DFT results

formula & symmetry & case & theory & remark & result & lab value \\
\hline
VTaO$_{5}$ & I4mm & at the lattice parameters of TaNbO$_{5}$ & r2SCAN meta-GGA & - & theoretical bandgap energy 0.30 eV & - \\
PbVTiS$_{6}$ & - & atomically thin sheet, at the lattice parameters of TiVSnS$_{6}$ & r2SCAN+rVV10 & - & WF 6.12 eV & - \\
ordered Si$_{0.5}$Ge$_{0.5}$ & P6$_{3}$/mmc & - & r2SCAN meta-GGA & - & mean density of states in a window of roughly ±0.2 eV centred on E$_{F}$ 0.322 states/eV per atom; average Fermi velocity 12.20 10⁵ m/s; energy relative to the I-4m2 phase 19.01 meV per atom & - \\
WIn$_{6}$O$_{12}$ & R-3 & under biaxial strain of +4.5% in the (0001) plane & GGA-PBEsol & - & electron effective mass m* 0.24 m₀ & - \\
NaBr$_{2}$F & P4/mmm & at a pressure of 0.5 GPa & PBEsol0 & - & theoretical lowest direct bandgap 2.475 eV & - \\
ordered WS$_{0.5}$Se$_{1.5}$ & Pmn2$_{1}$ & under biaxial strain of -2.25% in the (001) plane & r2SCAN meta-GGA & doubtful & electron effective mass m* 0.40 m₀ & - \\
WSSe & P-3m1 & under biaxial strain of -2.4% in the (0001) plane & PBE+D3(BJ) & - & (0001) out-of-plane strain 0.875 % & - \\
AlB3N3As & Pmm2 & - & r2SCAN+D3(BJ) & - & density 3.071 g/cm³; avg. NN distance r$_{NN}$ 1.554 angstrom; lattice parameter a 2.830 angstrom; b lattice parameter 6.635 angstrom; unit cell dimension c 5.078 angstrom; As-site bond length averaged over the 3 nearest neighbours 1.853 angstrom & - \\
Ta$_{2}$O$_{5}$ & Pbam & - & WC & doubtful: it includes the strain energy of another functional's geometry & enthalpy of formation -2.77 eV per atom & Ta2O5 (β): formation enthalpy = -489 kcal/mol (powder, 298.15 K, combustion bomb calorimetry) \\
rock salt VN & Fm-3m & - & r2SCAN meta-GGA & - & density 6.234 g/cm³; avg. NN distance r$_{NN}$ 2.053 angstrom; lattice parameter a 4.106 angstrom; N-site bond length averaged over the 6 nearest neighbours 2.053 angstrom & density = 6.13 g/cm³ (face-centred cubic), a = 4.136 Å (293 K) \\
Al$_{3}$BiO$_{6}$ & Cm & - & SevenNet-l3i5 (machine-learned potential) & - & V/N 12.2 Å³/atom & - \\
CaTiO3 & R3m & - & GGA-PBE & without LO-TO splitting & highest-frequency Γ mode without LO–TO splitting 615 cm^-1 & - \\
Bi$_{5}$SbSeTe$_{8}$ & - & atomically thin sheet, ε$_{biax}$ = +1% in plane & GGA-PBEsol & - & ionization energy 5.30 eV & - \\
Bi$_{4}$SnTe$_{7}$ & P-3m1 & (0001) biaxial strain, ε$_{∥}$ = +1.5%, ε$_{⊥}$ = 0 & rev-vdW-DF2 & - & strain energy 4.151 meV per atom; average in-plane stress (tensile positive) 1.247 GPa & - \\
MoSe$_{2}$ & - & atomically thin sheet, ε$_{biax}$ = +1.5% in plane & GGA-PBE & - & electron affinity 4.09 eV & - \\
ordered Mg$_{0.5}$Cd$_{0.5}$Te & P-4m2 & uniaxially strained by -2.4% along [001] & SevenNet-l3i5 (machine-learned potential) & - & frequency of the lowest Γ-point optical mode (negative values denote imaginary frequencies) 36.38 cm^-1 & - \\